Calculated properties

[r²SCAN] HfO2 (hafnium(IV) oxide), O PKA, baddeleyite-type monoclinic cell, a < b < c, β = 99°, recoil atom bonded to 4 Hf, 192-atom supercell at 0 K, PKA direction [-0.2 -0.29 -1], 33° off the direction to a bonded neighbour, impact parameter 0.9 Å to the O atom 2.5 Å ahead, single trajectory, PKA energy 42.8 eV (remark: not checked against measurements): energy stored in the relaxed damage = 5.73 eV
[HSE06 on r2SCAN geometries] GaSb (gallium(III) antimonide) (space group #216), Ga PKA, 7.57 eV PKA bonded to 4 Sb, 144-atom supercell, 0 K, recoil along [-1 1 0.2], 43° from the direction to a bonded neighbor, impact parameter 0.6 Å relative to the Ga atom 4.3 Å ahead, single trajectory (remark: not checked against measurements): energy stored in the relaxed damage = 4.65 eV
[PBEsol on r2SCAN geometries] InGaZnO4 (indium gallium zinc oxide), O PKA, layered, Ga/Zn-ordered structure, axes b < a < c, bonded to 3 In and 1 Zn, 182-atom cell at 0 K, kicked about 3° off [001], 60° from pointing at a bonded neighbour, on a line that passes 1.7 Å from the Zn atom 4.1 Å ahead, one trajectory after a recoil of 14.3 eV (remark: not checked against measurements): energy stored in the relaxed damage = 5.50 eV
[r²SCAN] GaN (gallium mononitride) (space group #186), N PKA, wurtzite, PKA bonded to 4 Ga, 192-atom supercell at 0 K, recoil direction [-0.37 1 -0.63 0.32], 20° from the direction to a bonded neighbor, impact parameter 0.7 Å with the Ga atom 1.8 Å ahead, single trajectory at a PKA energy of 29.7 eV (remark: not checked against measurements): energy stored in the relaxed damage = 7.48 eV
[r²SCAN] WSe2 (tungsten(IV) selenide), Se PKA, 2H polytype, bonded to 3 W, 150-atom cell at 0 K, r2SCAN+rVV10 lattice, recoil about 3° off [0001] and 47° from a bonded neighbour, impact parameter 0.2 Å to the Se atom 3.3 Å ahead, single trajectory at 42.8 eV recoil energy (remark: not checked against measurements; run without spin, though a magnetic state lies lower): energy stored in the relaxed damage = 8.15 eV
[HSE06 on r2SCAN geometries] AlAs (aluminium arsenide) (space group #216), Al PKA, PKA coordinated by 4 As, 144-atom supercell, 0 K, recoil about 3° off [110] and 38° from the direction to a bonded neighbor, impact parameter 0.2 Å with the Al atom 4.0 Å ahead, single trajectory, PKA energy 11.9 eV (remark: not checked against measurements): energy stored in the relaxed damage = 5.48 eV
[HSE06 on r2SCAN geometries] BN (boron nitride), B PKA, hexagonal BN structure, atom with 3 N neighbours, 192 atoms at 0 K, lattice from r2SCAN+rVV10, recoil direction [0.82 0.18 -1 0.92] (69° from a bond), passing 0.7 Å from the B atom 4.3 Å along the path, one run with a 35.7 eV recoil (remark: not checked against measurements; run without spin, though a magnetic state lies lower): energy stored in the relaxed damage = 16.90 eV
[r²SCAN] AlF3 (aluminium trifluoride), F PKA, 176-atom α-AlF3 supercell at 0 K, 2-fold Al-coordinated recoil atom, direction ≈ [10-10] + 3°, 49° to the nearest bond, b = 0.3 Å for the F atom 5.0 Å ahead, one trajectory, T_recoil = 29.7 eV (remark: not checked against measurements): energy stored in the relaxed damage = 5.39 eV
[r2SCAN molecular dynamics] Sb2Te3 (diantimony tritelluride), Te PKA, tetradymite-type (R-3m), 3-fold Sb coordination of the PKA, 140 atoms, 0 K, r2SCAN+rVV10 lattice constants, PKA launched ~3° from the bond vector to one neighbour, 3° from the nearest PKA→neighbour bond vector, polar angle 53° from c, passing 0.2 Å from the Sb atom 3.0 Å along its path (remark: not checked against measurements; may depend on the cell's size, as an interstitial ended nearer an image of its vacancy; a replacement chain ran right across the periodic cell, so a large crystal's damage may differ): energy stored in the relaxed damage (after a recoil of 35.7 eV) = 4.36 eV
[r2SCAN molecular dynamics] WS2 (tungsten(IV) sulfide), W PKA, 2H polytype, coordinated by 6 S, 150-atom supercell, T = 0 K, r2SCAN+rVV10 lattice parameters, recoil direction about 3° from [-1010] and 38° from the direction to a bonded neighbor, impact parameter 1.5 Å with the S atom 1.9 Å ahead (remark: not checked against measurements; run without spin, though a magnetic state lies lower): energy stored in the relaxed damage (after a recoil of 32.6 eV) = 10.33 eV
[HSE06 on r2SCAN geometries] Si2N2O (disilicon dinitride oxide), N PKA, sinoite structure, c < b < a, PKA bonded to 3 Si, 200-atom supercell, 0 K, recoil away from a neighbor about 3° off their bond axis, 60° from the direction to a bonded neighbor, 14° from the c axis, impact parameter 1.1 Å with the N atom 2.5 Å ahead, single trajectory, PKA energy 15.7 eV (remark: not checked against measurements): energy stored in the relaxed damage = 8.81 eV